a-InGaZnO4 model prepared by cooling at 270 K/ps, Ga atom (bonded to 4 O; 3.04 Å from the defect) at interstitial H (charge -1; as H on metal; nearest metals Zn at 1.7 Å, In at 1.9 Å, Zn at 2.6 Å, Ga at 2.8 Å and Ga at 3.0 Å) | r²SCAN (remark: not checked against measurements; a learned potential made the glass; usually not the lowest form at this charge; without the cell's charged background, about 0.2 eV higher per unit of positive charge; with the core hole its sign may differ) | initial-state Ga 1s core-level binding energy shift relative to the Ga average in the defect-free film: 0.00 eV | defect-induced initial-state shift in the Ga 1s binding energy of the same atom: -0.09 eV
amorphous Ga2O3, Ga atom (bonded to 5 O; 3.79 Å from the defect) at interstitial H (charge -1; as H on metal; nearest metals Ga at 1.5 Å, Ga at 2.3 Å, Ga at 3.0 Å, Ga at 3.4 Å and Ga at 3.5 Å) | r²SCAN (remark: not checked against measurements; a learned potential made the glass; usually not the lowest form at this charge; includes a lasting rearrangement of the glass; without the cell's charged background, about 0.2 eV higher per unit of positive charge; with the core hole its sign may differ) | initial-state Ga 1s core-level binding energy shift relative to the Ga average in the defect-free film: -0.10 eV | defect-induced initial-state shift in the Ga 1s binding energy of the same atom: -0.18 eV
amorphous oxide with a metal composition of In:Ga:Zn = 1:3:2, Ga atom (bonded to 4 O; 3.77 Å from the defect) at interstitial H (charge -1; as H on metal; nearest metals In at 1.8 Å, Zn at 2.0 Å, In at 2.8 Å, Ga at 2.9 Å and Zn at 3.2 Å) | r²SCAN (remark: not checked against measurements; a learned potential made the glass; usually not the lowest form at this charge; without the cell's charged background, about 0.2 eV higher per unit of positive charge; with the core hole its sign may differ) | initial-state Ga 1s core-level binding energy shift relative to the Ga average in the defect-free film: 0.11 eV | defect-induced initial-state shift in the Ga 1s binding energy of the same atom: 0.01 eV
amorphous oxide with a metal composition of In:Ga:Zn = 1:3:6, Ga atom (with a share of the trapped electrons; neighbours O at 1.91, 1.92 and 1.96 Å; nearest metal Zn at 2.49 Å; 1.54 Å from the defect) at an O vacancy holding one H (charge -1; as H on metal; the missing O was bonded to 1 Ga and 2 Zn; nearest metals Ga at 1.5 Å, Zn at 1.7 Å, Zn at 1.8 Å, Zn at 2.7 Å and Ga at 3.3 Å) | r²SCAN (remark: not checked against measurements; a learned potential made the glass; metals trap two of the electrons, and in HSE06 such forms are almost never as stable as charge +1; without the cell's charged background, about 0.2 eV higher per unit of positive charge; with the core hole its sign may differ) | initial-state Ga 1s core-level binding energy shift relative to the Ga average in the defect-free film: 0.09 eV | defect-induced initial-state shift in the Ga 1s binding energy of the same atom: 0.14 eV
amorphous In-Ga-O with In:Ga = 1:5, Ga atom (bonded to 4 O; 3.37 Å from the defect) at interstitial H (charge -1; as a hydroxyl; nearest metals Ga at 2.6 Å, Ga at 2.6 Å, Ga at 2.7 Å, Ga at 2.8 Å and Ga at 2.8 Å) | r²SCAN (remark: not checked against measurements; a learned potential made the glass; metals trap two of the electrons, and in HSE06 such forms are almost never as stable as charge +1; includes a lasting rearrangement of the glass; without the cell's charged background, about 0.2 eV higher per unit of positive charge; with the core hole its sign may differ) | initial-state Ga 1s core-level binding energy shift relative to the Ga average in the defect-free film: -0.08 eV | defect-induced initial-state shift in the Ga 1s binding energy of the same atom: -0.04 eV